{"formula": "rhombohedral TiHfCN", "sg": "R3m, rhombohedral", "case": "neutral interstitial N (N_{i}), relative to the pure elements, supercell of 28 atoms", "xc": "optB88-vdW", "remark": "doubtful: it includes the strain energy of another functional's geometry", "formation energy [eV]": 2.21}
{"formula": "tetragonal Ca2CrWO8", "sg": "I-4m2, tetragonal", "xc": "PBEsol+U", "mean atomic volume [A^3/atom]": 14.2}
{"formula": "greenockite (cadmium monosulfide)", "case": "(10-10)-oriented surface, 10.9 Å thick", "xc": "PBE0@PBE", "theoretical bandgap energy [eV]": 2.98, "observed": "bulk CdS (wurtzite, P63mc): band gap 2.5 eV (bulk)"}
{"formula": "orthorhombic WMoN2", "sg": "Imm2, orthorhombic", "xc": "PBEsol", "theoretical bandgap energy [eV]": 0.00}
{"formula": "cubic Zr4C3N", "sg": "Pm-3m, cubic", "case": "neutral C vacancy (V_{C}), simulation box of 32 atoms", "xc": "PBE", "N(E) within ~0.4 eV of E_F [states/eV per atom]": 0.235}
{"formula": "(110) tetragonal silicon(IV) sulfide surface", "case": "14.0 Å thick", "xc": "MS2", "theoretical direct gap E_g,dir [eV]": 2.884}
{"formula": "cubic strontium metasilicate", "sg": "Pm-3m, cubic", "case": "neutral interstitial O (O_{i}), relative to the pure elements, supercell of 40 atoms", "xc": "WC", "remark": "doubtful: it includes the strain energy of another functional's geometry", "formation energy [eV]": 3.06}
{"formula": "plumbous bromide", "case": "Sb substituting for Pb (Sb_{Pb}) in a sheet, Sb doping level: 25%", "xc": "PBEsol", "ionisation energy [eV]": 5.19}